{"formula": "ZrRuN2", "sg": "R-3m", "case": "(11-20) surface, 4.9 Å film", "xc": "DFT (PBEsol)", "theoretical E_g [eV]": 0.00}
{"formula": "monoclinic Bi₃SbTe₆", "sg": "Pm", "case": "two-dimensional (2D) nanosheet, layer count 1", "xc": "r2SCAN+rVV10", "remark": "doubtful", "E_vac − E_VBM [eV]": 5.49}
{"formula": "beta-Ge₃N₄", "sg": "P6₃/m", "lab value": "Ge3N4 (phase not stated): formation enthalpy -15.1 kcal/mol, or -0.0935 eV/atom (298 K)", "xc": "DFT (PBEsol)", "remark": "doubtful", "ΔE_f [eV atom⁻¹]": -0.16}
{"formula": "triclinic BiSb₃Se₃Te₃", "sg": "P1", "case": "neutral vacancy on the Sb sublattice (next to 4 Se and 2 Te), 30-atom cell, chemical potentials of the pure elements", "xc": "r2SCAN meta-GGA", "remark": "doubtful: it includes the strain energy of another functional's geometry", "formation enthalpy [eV]": 1.07}